DFT results

ScAl7N8 (space group Cm), Fe on Sc's site, an ordered alloy
functional: r²SCAN
distance from the Fe atom to its nearest neighbour, N (charge +3): 1.78 Å
displacement of the Fe atom from the lattice site (charge +3): 0.04 Å
distance from the Fe atom to its nearest neighbour, N (charge -1): 2.01 Å
displacement of the Fe atom from the lattice site (charge -1): 0.07 Å